First-principles data

| Compound | Symmetry | Case | Functional | Remark | Result |
|---|---|---|---|---|---|
| amorphous SiO2 surface with an OH density of 4.1 nm⁻² | - | reaction O-H* + Mo(NtBu)2(NMe2)2 → O-Mo(NtBu)2(NMe2)* + HNMe2 (Mo(NtBu)2(NMe2)2 = bis(tert-butylimido)bis(dimethylamido)molybdenum) at a full inhibitor layer of acetic acid (bound by AcOH + OH* → C2H3O2* + H2O; 3.4 per nm²), slab cell with a surface area of 1.45 nm² | r2SCAN+rVV10 | not checked against measurements; one patch of a glass that a learned potential made; the separated products may be too high; the slab has a lower form | reaction energy (from the separated reactants to the separated products) -0.24 eV |
| the aqueous cleavage of the Ge-Te bond of GeH2(OH)-TeGeH3 (a cluster model of GeTe) by H3PO4 | - | 3 further explicit waters, etchant at 1 mol/L, direct path with no adduct | LC-ωPBE-D3(BJ)/SMD//B3LYP-D4 | this method missed its lab check | Gibbs energy of the reactant complex relative to the separated reactants (25 °C) 14.1 kJ/mol; Gibbs energy of the product complex relative to the separated reactants (25 °C) 55.7 kJ/mol |
| orthorhombic Rh2Si | Pnma | 0.2 at.% Rh-rich | RPBE + dilute-defect thermodynamics | the same calculation in r2SCAN missed its lab check on diffusion in compounds | effective activation energy at 300 °C of diffusion by the Rh vacancy, formation plus migration (along c) 3.18 eV; effective activation energy at 300 °C of diffusion by the Si antisite-vacancy pair, formation plus migration (along c) 6.47 eV; effective activation energy at 300 °C of diffusion by the Rh interstitial, formation plus migration (along c) 3.88 eV; effective activation energy at 300 °C of diffusion by the Si interstitial, formation plus migration (along c) 5.50 eV |
| cation-anion co-doped HfO2 (La on 6.25% of metal sites, F on 3.12% of anion sites) in the antipolar orthorhombic Pbca phase | - | stress-free, Hf30La2O62F2 SQS supercell, one configuration | HSE06 on r2SCAN+rVV10 geometries | not checked against measurements | energy relative to the polar Pca21 phase -6.1 meV per formula unit |
| reduced-density amorphous InGaZnO4 (ρ = 5.53 g cm⁻³) | - | O atom (neighbours Zn at 1.85 Å (which has 3 O), Ga at 1.91 Å (4 O), In at 2.21 Å (6 O), In at 2.41 Å (6 O); 2.69 Å from the defect) at interstitial H (charge 0; as H on metal; nearest metals Zn at 1.8 Å, Zn at 1.8 Å, Zn at 2.8 Å, Ga at 3.1 Å and Ga at 3.1 Å) | r2SCAN | a learned potential made the glass; the structure isn't a minimum in HSE06; this form is never the stable one in HSE06 | isotropic ¹⁷O hyperfine coupling -14.6 MHz; principal ¹⁷O hyperfine value (smallest in size) -3.7 MHz; principal ¹⁷O hyperfine value (middle in size) -3.8 MHz; principal ¹⁷O hyperfine value (largest in size) -36.4 MHz |
| the gas-phase reaction AlMe2(OiPr) → AlHMe2 + Me2CO | - | - | transition-state theory on ωB97M(2)//PBE0-D3(BJ) | not checked against measurements; the saddle lies below the separated products | log10 of the high-pressure rate constant in s⁻¹ (200 °C) -2.6; log10 of the high-pressure rate constant in s⁻¹ (300 °C) 0.2; log10 of the high-pressure rate constant in s⁻¹ (400 °C) 2.2 |
| otherwise clean Si(001)-2×1 with an in-plane strain of −3.0% | - | reaction SiH2* → SiH* + H* (decomposition of an adsorbed fragment; the group's H moves to a surface Si atom that is two bonds from its site) bridging the two atoms of one dimer (Si and Si), lateral cell area of 2.22 nm² | HSE06-D3(BJ)//r2SCAN+rVV10 | not checked against measurements; the path was followed in a higher electronic state | reaction energy 0.18 eV |
| amorphous HfO2 film with TiN(001) top and bottom electrodes and 5.2 × 10¹⁴ cm⁻² of extra oxygen | - | Ti atom (bonded to 5 O at 1.80 to 2.22 Å and 1 N at 2.29 Å; 3.4 Å from the defect's centre; 2.1 Å into the amorphous HfO2 from the electrode's outer plane) at Cl on N's site (in the electrode's outer plane) in a stack | r2SCAN | one small model of the interface; the stack has a lower, rebuilt form; includes a wider rearrangement of the stack; atoms move off their sites | Bader charge of Ti (ground state) 2.26 e; gain of electrons on the atom with a core hole (in the bands within about 1 eV of the Fermi level) 1.00 |
| gas-phase ligand-exchange reaction HfF4 + SiH2Cl2 → HfHF3 + SiHCl2F | - | - | ωB97M-V//ωB97X-D3(BJ) | not checked against measurements | transition-state enthalpy at 298 K (relative to the separated reactants, singlet path, step 1 of 2) 61.8 kJ/mol |
| gas-phase DI channel e⁻ + MoO2Br2 → 2e⁻ + MoOBr2⁺ + O | - | - | B2GP-PLYP-D3(BJ)//ωB97X-D3(BJ) | not checked against measurements | thermochemical threshold energy at 0 K 15.13 eV |
| Al substituting for Co at the Σ11 (113)[1-10] symmetric tilt grain boundary in fluorite CoSi2 | - | 2.13 solute atoms per nm² | LAK + Landauer transport | the same calculation in r2SCAN missed its lab check on pure metals' clean boundaries; may not be converged | specific resistance added to the clean boundary's 0.37 fΩ m²; specific resistance 2.43 fΩ m²; mean electron reflection probability 65.9 %; Landauer conductance per area 0.2713 ×10¹⁵ S/m² |
| Cl⁻ + GeH⁺ ion-pair channel of gas-phase GeHCl under electron impact | - | - | ωB97M-V//ωB97X-D3(BJ) | not checked against measurements | thermochemical threshold energy at 0 K 8.13 eV |